- Lu₂Ni₂In in Cmmm, (111) top surface, current along [10-1], single crystal, fully diffuse surfaces, setting with a < b: r²SCAN + a Boltzmann size-effect model (remark: not checked against measurements; its bulk resistivity comes from a calculation that missed its lab check) resistivity of a 5 nm wide square wire at 295 K 32.8 μΩ·cm, resistivity of a 10 nm wide square wire at 295 K 21.8 μΩ·cm, resistivity of a 20 nm wide square wire at 295 K 16.2 μΩ·cm
- Ca₂Pt₂Cd in Immm, (101) surface orientation, [11-1] transport direction, no grain boundaries, purely diffuse surface scattering: r²SCAN + a Boltzmann size-effect model (remark: not checked against measurements; its bulk resistivity comes from a calculation that missed its lab check) resistivity of a 5 nm wide square wire at 295 K 52.0 μΩ·cm, resistivity of a 10 nm wide square wire at 295 K 31.7 μΩ·cm, resistivity of a 20 nm wide square wire at 295 K 21.4 μΩ·cm
- ScPtGa in Pnma, Fuchs–Sondheimer p = 0, no grain-boundary scattering, averaged over orientations: r²SCAN + a Boltzmann size-effect model (remark: not checked against measurements; its bulk resistivity comes from a calculation that missed its lab check) resistivity of a 5 nm wide square wire at 295 K 62.6 μΩ·cm, resistivity of a 10 nm wide square wire at 295 K 45.9 μΩ·cm, resistivity of a 20 nm wide square wire at 295 K 37.8 μΩ·cm, resistivity of a 50 nm wide square wire at 295 K 33.1 μΩ·cm
- CaAg₂ in Imma, (100) surface orientation, [010] transport direction, no grain boundaries, purely diffuse surface scattering: r²SCAN + a Boltzmann size-effect model (remark: not checked against measurements; its bulk resistivity comes from a calculation that missed its lab check) resistivity of a 5 nm wide square wire at 295 K 39.5 μΩ·cm, resistivity of a 10 nm wide square wire at 295 K 25.1 μΩ·cm, resistivity of a 20 nm wide square wire at 295 K 17.5 μΩ·cm